Simulation summary

the aqueous equilibrium [TeO2(OH)]⁻ ⇌ [TeO3]²⁻ + H⁺; ωB97M-V/C-PCM//B3LYP-D4 with no outer waters and a literature proton hydration energy (remark: the same calculation in ωB97M-V/SMD missed its lab check); pKa value at 25 °C: 21.6
acid dissociation [Pb(C2H3O2)(H2O)3]⁺(aq) ⇌ [Pb(C2H3O2)(OH)(H2O)](aq) + H2O + H⁺(aq), ligand, in any protonation state: acetate; ωB97M-V/SMD//B3LYP-D4 with 12 explicit outer waters plus a DLPNO-CCSD(T) correction found without them (remark: the same calculation in ωB97M-V/SMD missed its lab check; the method's mean absolute error on like measurements is 1.9 log units); pKa value at 25 °C: 7.1
reaction [Sb(H3SiO4)(OH)2] + H2O ⇌ [Sb(H2SiO4)(OH)2(H2O)]⁻ + H⁺ in aqueous solution, ligand, in any protonation state: silicate; r²SCAN-D4/SMD//B3LYP-D4 with no outer waters and a literature proton hydration energy (remark: the same calculation in ωB97M-V/SMD missed its lab check; the method's mean absolute error on like measurements is 4.0 log units); pKa value at 25 °C: 12.9
aqueous equilibrium [Sr(C2H5O7P2)(H2O)7]⁻ ⇌ [Sr(C2H4O7P2)(H2O)5]²⁻ + 2 H2O + H⁺, ligand, in any protonation state: 1-hydroxyethane-1,1-diphosphonate; PBE0-D3(BJ)/SMD//B3LYP-D4 with 12 explicit outer waters (remark: the same calculation in ωB97M-V/SMD missed its lab check; the method's mean absolute error on like measurements is 2.2 log units); pKa value at 25 °C: 2.5
dissociation step [Cd(C2H7O7P2)(H2O)4]⁺ = [Cd(C2H6O7P2)(H2O)4] + H⁺ (aqueous), ligand, in any protonation state: 1-hydroxyethane-1,1-diphosphonate; PBE0-D3(BJ)/SMD//B3LYP-D4 with no outer waters and a literature proton hydration energy (remark: the same calculation in ωB97M-V/SMD missed its lab check; the method's mean absolute error on like measurements is 4.1 log units); pKa value at 25 °C: -1.7
aqueous equilibrium [Cd(C6H6O7)(H2O)3] + 2 H2O ⇌ [Cd(C6H5O7)(H2O)5]⁻ + H⁺, ligand, in any protonation state: citrate; ωB97M-V/SMD//B3LYP-D4 with 12 explicit outer waters (remark: this method missed its lab check; the method's mean absolute error on like measurements is 1.6 log units); pKa value at 25 °C: 1.5; standard molar Gibbs energy of reaction at 25 °C: 8.7 kJ/mol
loss of H⁺ and H2O from aqueous [Ca(C6H5O7)(H2O)5]⁻ to give [Ca(C6H5O7)(OH)(H2O)3]²⁻, ligand, in any protonation state: citrate; ωB97M-V/SMD//B3LYP-D4 with no outer waters and a literature proton hydration energy (remark: this method missed its lab check; the method's mean absolute error on like measurements is 4.1 log units); pKa value at 25 °C: 15.9; standard molar Gibbs energy of reaction at 25 °C: 91.0 kJ/mol
acid dissociation [Ce(H3SiO4)2(H2O)6]⁺(aq) ⇌ [Ce(H3SiO4)2(OH)(H2O)4](aq) + H2O + H⁺(aq), ligand, in any protonation state: silicate; PBE0-D3(BJ)/SMD//B3LYP-D4 with 12 explicit outer waters (remark: the same calculation in ωB97M-V/SMD missed its lab check; the method's mean absolute error on like measurements is 2.2 log units); pKa value at 25 °C: 8.7
dissociation step [Co(SO4)(H2O)5]⁺ = [Co(SO4)(OH)(H2O)4] + H⁺ (aqueous), ligand, in any protonation state: sulfate; ωB97M-V/SMD//B3LYP-D4 with 12 explicit outer waters (remark: this method missed its lab check; the method's mean absolute error on like measurements is 1.6 log units); pKa value at 25 °C: 5.4; standard molar Gibbs energy of reaction at 25 °C: 30.8 kJ/mol
dissociation step [Ba(NO3)(H2O)8]⁺ = [Ba(NO3)(OH)(H2O)7] + H⁺ (aqueous), ligand, in any protonation state: nitrate; LC-ωPBE-D3(BJ)/SMD//B3LYP-D4 with no outer waters and a literature proton hydration energy (remark: the same calculation in ωB97M-V/SMD missed its lab check; the method's mean absolute error on like measurements is 4.1 log units); pKa value at 25 °C: 20.0
acid dissociation [Y(C2O4)(H2O)7]⁺(aq) ⇌ [Y(C2O4)(OH)(H2O)5](aq) + H2O + H⁺(aq), ligand, in any protonation state: oxalate; LC-ωPBE-D3(BJ)/SMD//B3LYP-D4 with no outer waters and a literature proton hydration energy (remark: the same calculation in ωB97M-V/SMD missed its lab check; the method's mean absolute error on like measurements is 4.1 log units); pKa value at 25 °C: 7.7
reaction [Te(C6H5O7)(OH)4]⁻(aq) ⇌ [TeO(C6H5O7)(OH)3]²⁻(aq) + H⁺(aq), ligand, in any protonation state: citrate; r²SCAN-D4/SMD//B3LYP-D4 with no outer waters and a literature proton hydration energy (remark: the same calculation in ωB97M-V/SMD missed its lab check; the method's mean absolute error on like measurements is 4.0 log units); pKa value at 25 °C: 4.1
the aqueous equilibrium [TeO(H3SiO4)(OH)4]⁻ ⇌ [TeO2(H3SiO4)(OH)3]²⁻ + H⁺, ligand, in any protonation state: silicate; DLPNO-CCSD(T)/CBS//B3LYP-D4 plus ωB97M-V/SMD solvation with no outer waters and a literature proton hydration energy (remark: the same calculation in ωB97M-V/SMD missed its lab check; the method's mean absolute error on like measurements is 4.4 log units); pKa value at 25 °C: 15.3
aqueous-phase deprotonation step [Sc(C2H5O7P2)(H2O)4] → [Sc(C2H5O7P2)(OH)(H2O)3]⁻ + H⁺, ligand, in any protonation state: 1-hydroxyethane-1,1-diphosphonate; ωB97M-V/SMD//B3LYP-D4 with 12 explicit outer waters (remark: this method missed its lab check; the method's mean absolute error on like measurements is 1.6 log units); pKa value at 25 °C: 2.7; standard molar Gibbs energy of reaction at 25 °C: 15.6 kJ/mol
dissociation of [Co(C6H5N3)(H2O)5]³⁺ into [Co(C6H5N3)(OH)(H2O)4]²⁺ and H⁺ in water, ligand, in any protonation state: benzotriazole; r²SCAN-D4/SMD//B3LYP-D4 with 12 explicit outer waters (remark: the same calculation in ωB97M-V/SMD missed its lab check; the method's mean absolute error on like measurements is 2.6 log units); pKa value at 25 °C: -0.7
aqueous-phase deprotonation step [Pb(C2O4)(H2O)3] → [Pb(C2O4)(OH)(H2O)2]⁻ + H⁺, ligand, in any protonation state: oxalate; ωB97M-V/SMD//B3LYP-D4 with 12 explicit outer waters (remark: this method missed its lab check; the method's mean absolute error on like measurements is 1.6 log units); pKa value at 25 °C: 8.0; standard molar Gibbs energy of reaction at 25 °C: 45.9 kJ/mol
loss of H⁺ and H2O from the neutral complex [Sr(C6H6O7)(H2O)6] to form [Sr(C6H5O7)(H2O)5]⁻ in water, ligand, in any protonation state: citrate; ωB97M-V/C-PCM//B3LYP-D4 with no outer waters and a literature proton hydration energy (remark: the same calculation in ωB97M-V/SMD missed its lab check); pKa value at 25 °C: 8.1
the aqueous equilibrium [Co(C2H4NO2)(H2O)4]²⁺ ⇌ [Co(C2H4NO2)(OH)(H2O)3]⁺ + H⁺, ligand, in any protonation state: glycinate; LC-ωPBE-D3(BJ)/SMD//B3LYP-D4 with no outer waters and a literature proton hydration energy (remark: the same calculation in ωB97M-V/SMD missed its lab check; the method's mean absolute error on like measurements is 4.1 log units); pKa value at 25 °C: 1.2
[Pt(C3H4N2)(H2O)3]²⁺(aq) ⇌ [Pt(C3H4N2)(OH)(H2O)2]⁺(aq) + H⁺(aq), ligand, in any protonation state: pyrazole; LC-ωPBE-D3(BJ)/SMD//B3LYP-D4 with no outer waters and a literature proton hydration energy (remark: the same calculation in ωB97M-V/SMD missed its lab check; the method's mean absolute error on like measurements is 4.1 log units); pKa value at 25 °C: 0.4
dissociation step [Sc(C4H4O6)(H2O)4]⁺ = [Sc(C4H3O6)(H2O)4] + H⁺ (aqueous), ligand, in any protonation state: L-tartrate; ωB97M-V/SMD//B3LYP-D4 with no outer waters and a literature proton hydration energy (remark: this method missed its lab check; the method's mean absolute error on like measurements is 4.1 log units); pKa value at 25 °C: 2.2; standard molar Gibbs energy of reaction at 25 °C: 12.3 kJ/mol
aqueous-phase deprotonation step [MoOF(OH)2(H2O)2] → [MoOF(OH)3(H2O)]⁻ + H⁺; r²SCAN-D4/SMD//B3LYP-D4 with 12 explicit outer waters (remark: the same calculation in ωB97M-V/SMD missed its lab check; the method's mean absolute error on like measurements is 2.6 log units); pKa value at 25 °C: 4.7
the aqueous equilibrium [Mg(C2H5O7P2)(H2O)4]⁻ ⇌ [Mg(C2H4O7P2)(H2O)4]²⁻ + H⁺, ligand, in any protonation state: 1-hydroxyethane-1,1-diphosphonate; r²SCAN-D4/SMD//B3LYP-D4 with 12 explicit outer waters (remark: the same calculation in ωB97M-V/SMD missed its lab check; the method's mean absolute error on like measurements is 2.6 log units); pKa value at 25 °C: 5.5
reaction [Te(HPO4)(OH)5]⁻(aq) ⇌ [Te(PO4)(OH)5]²⁻(aq) + H⁺(aq), ligand, in any protonation state: phosphate; PBE0-D3(BJ)/SMD//B3LYP-D4 with 12 explicit outer waters (remark: the same calculation in ωB97M-V/SMD missed its lab check; the method's mean absolute error on like measurements is 2.2 log units); pKa value at 25 °C: 1.7
dissociation step [Ru(C2H3O2)(H2O)5]⁺ = [Ru(C2H3O2)(OH)(H2O)4] + H⁺ (aqueous), ligand, in any protonation state: acetate; ωB97M-V/SMD//B3LYP-D4 with 12 explicit outer waters plus a DLPNO-CCSD(T) correction found without them (remark: the same calculation in ωB97M-V/SMD missed its lab check; the method's mean absolute error on like measurements is 1.9 log units); pKa value at 25 °C: 9.8
solution-phase equilibrium [Sn(NH2OH)(H2O)4]²⁺ ⇌ [Sn(NH2OH)(OH)(H2O)2]⁺ + H⁺ + H2O (solvent: water), ligand, in any protonation state: hydroxylamine; r²SCAN-D4/SMD//B3LYP-D4 with 12 explicit outer waters (remark: the same calculation in ωB97M-V/SMD missed its lab check; the method's mean absolute error on like measurements is 2.6 log units); pKa value at 25 °C: -0.4
acid dissociation [La(C2H6O7P2)(H2O)6]⁺(aq) ⇌ [La(C2H5O7P2)(H2O)5](aq) + H2O + H⁺(aq), ligand, in any protonation state: 1-hydroxyethane-1,1-diphosphonate; r²SCAN-D4/SMD//B3LYP-D4 with no outer waters and a literature proton hydration energy (remark: the same calculation in ωB97M-V/SMD missed its lab check; the method's mean absolute error on like measurements is 4.0 log units); pKa value at 25 °C: 6.1
aqueous-phase deprotonation step [Ge(C6H4O2)2(H2O)2] → [Ge(C6H4O2)2(OH)(H2O)]⁻ + H⁺, ligand, in any protonation state: catecholate; LC-ωPBE-D3(BJ)/SMD//B3LYP-D4 with no outer waters and a literature proton hydration energy (remark: the same calculation in ωB97M-V/SMD missed its lab check; the method's mean absolute error on like measurements is 4.1 log units); pKa value at 25 °C: -0.1
loss of H⁺ and H2O from aqueous [Ce(C3H2O4)2(H2O)4]⁻ to give [Ce(C3H2O4)2(OH)(H2O)2]²⁻, ligand, in any protonation state: malonate; PBE0-D3(BJ)/SMD//B3LYP-D4 with no outer waters and a literature proton hydration energy (remark: the same calculation in ωB97M-V/SMD missed its lab check; the method's mean absolute error on like measurements is 4.1 log units); pKa value at 25 °C: 14.2
the aqueous equilibrium [Cd(C2HO4)(H2O)5]⁺ ⇌ [Cd(C2O4)(H2O)4] + H2O + H⁺, ligand, in any protonation state: oxalate; ωB97M-V/SMD//B3LYP-D4 with 12 explicit outer waters plus a DLPNO-CCSD(T) correction found without them (remark: the same calculation in ωB97M-V/SMD missed its lab check; the method's mean absolute error on like measurements is 1.9 log units); pKa value at 25 °C: 0.2
the aqueous equilibrium [Ce(C2H4NO2)2(H2O)5]⁺ ⇌ [Ce(C2H4NO2)2(OH)(H2O)3] + H2O + H⁺, ligand, in any protonation state: glycinate; PBE0-D3(BJ)/SMD//B3LYP-D4 with 12 explicit outer waters (remark: the same calculation in ωB97M-V/SMD missed its lab check; the method's mean absolute error on like measurements is 2.2 log units); pKa value at 25 °C: 11.5
the aqueous equilibrium [Ca(C4H5O6)(H2O)7]⁺ ⇌ [Ca(C4H4O6)(H2O)5] + 2 H2O + H⁺, ligand, in any protonation state: L-tartrate; PBE0-D3(BJ)/SMD//B3LYP-D4 with 12 explicit outer waters (remark: the same calculation in ωB97M-V/SMD missed its lab check; the method's mean absolute error on like measurements is 2.2 log units); pKa value at 25 °C: -3.8
aqueous equilibrium [Cd(C6H5O7)(H2O)5]⁻ ⇌ [Cd(C6H5O7)(OH)(H2O)]²⁻ + 3 H2O + H⁺, ligand, in any protonation state: citrate; PBE0-D3(BJ)/SMD//B3LYP-D4 with no outer waters and a literature proton hydration energy (remark: the same calculation in ωB97M-V/SMD missed its lab check; the method's mean absolute error on like measurements is 4.1 log units); pKa value at 25 °C: 10.6